{"formula": "TiTaNbIr", "sg": "F-43m", "case": "neutral Ti vacancy, 32-atom cell, from the pure elements", "xc": "r2SCAN meta-GGA", "defect formation energy [eV]": 3.79}
{"formula": "Ni9Sb2Si", "sg": "P4/mmm", "case": "neutral antimony vacancy, 48-atom supercell, elemental reference states", "xc": "SG4", "remark": "doubtful: it includes the strain energy of another functional's geometry", "defect formation energy [eV]": 2.46}
{"formula": "Ba3ScNb2O9", "sg": "P-3m1", "case": "neutral Ba vacancy (site 2 of 2), 45-atom cell, from the pure elements", "xc": "PET-OMat-S (machine-learned potential)", "defect formation energy [eV]": 2.69}
{"formula": "AgIn5S4Se4", "sg": "P-42m", "case": "neutral interstitial copper, 28-atom supercell, elemental reference states", "xc": "HSE06 hybrid DFT", "remark": "doubtful: it includes the strain energy of another functional's geometry", "defect formation energy [eV]": 0.53}
{"formula": "Al5As6In", "sg": "R3", "case": "neutral arsenic vacancy (site 1 of 4), 24-atom supercell, elemental reference states", "xc": "r2SCAN meta-GGA", "defect formation energy [eV]": 4.86}
{"formula": "TiHfTaSe6", "sg": "P1", "case": "neutral Ta vacancy, 36-atom cell, from the pure elements", "xc": "rev-vdW-DF2", "remark": "doubtful: it includes the strain energy of another functional's geometry", "defect formation energy [eV]": 3.38}
{"formula": "AsGa4InSb4", "sg": "Cm", "case": "neutral interstitial copper, 30-atom supercell, elemental reference states", "xc": "N12", "remark": "doubtful: it includes the strain energy of another functional's geometry", "defect formation energy [eV]": 1.03}
{"formula": "LaMgSn6", "sg": "P4/mmm", "case": "neutral magnesium on the lanthanum site, 32-atom supercell, elemental reference states", "xc": "r2SCAN+D3(BJ)", "remark": "doubtful: it includes the strain energy of another functional's geometry", "defect formation energy [eV]": 3.25}
{"formula": "MgZnS2", "sg": "I-42d", "case": "neutral S vacancy, 32-atom cell, from the pure elements", "xc": "r2SCAN meta-GGA", "defect formation energy [eV]": 4.39}
{"formula": "Pt2S7Sn2Te", "sg": "Cm", "case": "neutral sulfur vacancy (site 1 of 5), 24-atom supercell, elemental reference states", "xc": "PET-OMat-S+D3(BJ) (machine-learned potential)", "defect formation energy [eV]": 1.99}
{"formula": "FeRh2Pt", "sg": "P4/mmm", "case": "neutral Rh-on-Pt antisite, 32-atom cell, from the pure elements", "xc": "r2SCAN+rVV10", "defect formation energy [eV]": 0.43}
{"formula": "Al2BiFeO6", "sg": "R3", "case": "neutral oxygen vacancy (3-fold site), 40-atom supercell, elemental reference states", "xc": "HSE06 hybrid DFT", "remark": "not the ground state; doubtful: it includes the strain energy of another functional's geometry", "defect formation energy [eV]": 3.40}
{"formula": "Ga6Se5Te", "sg": "P3m1", "case": "neutral gallium vacancy (site 5 of 6), 36-atom supercell, elemental reference states", "xc": "MACE-MPA-0+D3(BJ) (machine-learned potential)", "defect formation energy [eV]": 2.16}
{"formula": "La4P2SbSe", "sg": "P2/m", "case": "neutral selenium on the phosphorus site (site 1 of 2), 32-atom supercell, elemental reference states", "xc": "HSE06 hybrid DFT", "remark": "doubtful: it includes the strain energy of another functional's geometry", "defect formation energy [eV]": -0.92}
{"formula": "Pt4SSe7", "sg": "P3m1", "case": "neutral selenium vacancy (site 4 of 7), 36-atom supercell, elemental reference states", "xc": "r2SCAN+D3(BJ)-ATM", "defect formation energy [eV]": 2.02}
{"formula": "SnGe2SSe2", "sg": "P1", "case": "neutral S-on-Se antisite (site 4 of 4), 36-atom cell, from the pure elements", "xc": "r2SCAN meta-GGA", "remark": "doubtful: it includes the strain energy of another functional's geometry", "defect formation energy [eV]": -0.08}
{"formula": "AgBa2Ge3Zn4", "sg": "P-4m2", "case": "neutral silver vacancy, 40-atom supercell, elemental reference states", "xc": "rev-vdW-DF2", "remark": "doubtful: it includes the strain energy of another functional's geometry", "defect formation energy [eV]": 0.17}
{"formula": "Al4NP3", "sg": "Amm2", "case": "neutral aluminum vacancy (next to 4 P), 32-atom supercell, elemental reference states", "xc": "DFT (PBEsol)", "defect formation energy [eV]": 3.45}
{"formula": "C3N5Ta3W5", "sg": "Pm", "case": "neutral nitrogen vacancy (site 2 of 5), 32-atom supercell, elemental reference states", "xc": "PET-MAD-S 1.6 (machine-learned potential)", "remark": "doubtful: it relaxed to a cell whose proportions differ from the given one's by over 8%", "defect formation energy [eV]": 2.32}
{"formula": "Ge2Pd3Pt3Si", "sg": "P3", "case": "neutral germanium vacancy (3-fold site), 27-atom supercell, elemental reference states", "xc": "PET-OMat-S (machine-learned potential)", "defect formation energy [eV]": 2.16}
{"formula": "Sc3HfAl8", "sg": "Cm", "case": "neutral Hf-on-Sc antisite (next to 12 Al and 4 Sc), 36-atom cell, from the pure elements", "xc": "SevenNet-0 (machine-learned potential)", "defect formation energy [eV]": 0.17}
{"formula": "Co2Si3W", "sg": "P-4m2", "case": "neutral cobalt vacancy, 24-atom supercell, elemental reference states", "xc": "DFT (PBEsol)", "defect formation energy [eV]": 3.63}
{"formula": "Al2As2Ga5Sb5", "sg": "P1", "case": "neutral arsenic on the antimony site (site 2 of 5), 28-atom supercell, elemental reference states", "xc": "vdW-DF-C09", "remark": "doubtful: it includes the strain energy of another functional's geometry", "defect formation energy [eV]": -0.46}
{"formula": "RbMgBi", "sg": "P4/nmm", "case": "neutral Rb vacancy, 24-atom cell, from the pure elements", "xc": "r2SCAN meta-GGA", "defect formation energy [eV]": 1.85}
{"formula": "Cu3FrS2", "sg": "P-3m1", "case": "neutral francium vacancy, 36-atom supercell, elemental reference states", "xc": "r2SCAN+D3(BJ)-ATM", "defect formation energy [eV]": 3.51}
{"formula": "HfInNTi", "sg": "P-3m1", "case": "neutral nitrogen vacancy (next to 6 Ti), 32-atom supercell, elemental reference states", "xc": "HSE06 hybrid DFT", "remark": "doubtful: it includes the strain energy of another functional's geometry", "defect formation energy [eV]": 4.64}
{"formula": "Ca3CuO6Rh", "sg": "C2/c", "case": "neutral interstitial lithium, 44-atom supercell, elemental reference states", "xc": "r2SCAN meta-GGA", "remark": "doubtful: it includes the strain energy of another functional's geometry", "defect formation energy [eV]": -2.03}
{"formula": "Cr3Cu2SbSe8", "sg": "R-3m", "case": "neutral interstitial hydrogen, 28-atom supercell, elemental reference states", "xc": "MACE-MPA-0 (machine-learned potential)", "defect formation energy [eV]": 0.52}
{"formula": "Ga8Mg2Pd", "sg": "P4/mmm", "case": "neutral gallium vacancy (site 1 of 3), 33-atom supercell, elemental reference states", "xc": "r2SCAN meta-GGA", "remark": "doubtful: a reported test of magnetic order or of stability may not show what is said of it", "defect formation energy [eV]": -0.51}
{"formula": "O3SnZr", "sg": "R-3", "case": "neutral tin vacancy, 40-atom supercell, elemental reference states", "xc": "MACE-MPA-0 (machine-learned potential)", "remark": "doubtful: it includes the strain energy of another functional's geometry", "defect formation energy [eV]": 2.89}
{"formula": "AgBr3Rb", "sg": "I4/m", "case": "neutral rubidium vacancy, 30-atom supercell, elemental reference states", "xc": "DFT (PBEsol)", "defect formation energy [eV]": 4.34}
{"formula": "GeMn2Ni", "sg": "P4/mmm", "case": "neutral interstitial hydrogen, 32-atom supercell, elemental reference states", "xc": "r2SCAN meta-GGA", "defect formation energy [eV]": -0.03}